[HSE06 hybrid DFT] wurtzite AlN, Re substitutional on Al, net spin 0 μB at charge 0 and 1 μB at charge -1, in a metastable form at charge -1 (remark: such energies were too low in their lab check): vertical emission energy for radiative capture of an electron by the defect in charge state 0 = 0.29 eV, optical ionization energy (vertical) for electron detrapping from charge -1 = 1.76 eV, vertical optical emission energy, defect to valence band, charge -1 before capture = 3.84 eV, vertical valence-band-to-defect transition energy, initial charge 0 = 5.30 eV
[DD-r2SCAN] fluorite CaF₂, F vacancy, net spin 0 μB at charge +1 and 1 μB at charge 0 (remark: such values missed their lab check): vertical emission energy for radiative capture of an electron by the defect in charge state +1 = 0.76 eV, optical ionization energy (vertical) for electron detrapping from charge 0 = 4.87 eV, vertical optical emission energy, defect to valence band, charge 0 before capture = 7.89 eV, vertical valence-band-to-defect transition energy, initial charge +1 = 12.00 eV
[HISS] zinc-blende SiGe, Ag substitutional on Si, an ordered alloy, net spin 1 μB at charge 0 and 2 μB at charge -1 (remark: the spin is unsure; such values missed their lab check): vertical emission energy for radiative capture of an electron by the defect in charge state 0 = 0.59 eV, optical ionization energy (vertical) for electron detrapping from charge -1 = 0.82 eV, vertical optical emission energy, defect to valence band, charge -1 before capture = 0.53 eV, vertical valence-band-to-defect transition energy, initial charge 0 = 0.76 eV
[DD-r2SCAN] beta-Si₃N₄ [P6₃/m], H–vacancy defect pair (Hᵢ–V_Si), net spin 0 μB at charge +1 and 1 μB at charge 0, in a metastable form at charge 0 (remark: the same atoms are lower as another defect; such values missed their lab check): vertical emission energy for radiative capture of an electron by the defect in charge state +1 = 3.54 eV, optical ionization energy (vertical) for electron detrapping from charge 0 = 6.45 eV, vertical optical emission energy, defect to valence band, charge 0 before capture = 0.50 eV, vertical valence-band-to-defect transition energy, initial charge +1 = 3.41 eV